Calculated properties

Task: estimate the PET-MAD-S 1.6 (machine-learned potential) result for Zn₅SnSe₄Te₂ (Pmm2).
Answer: formation energy -0.2 eV/atom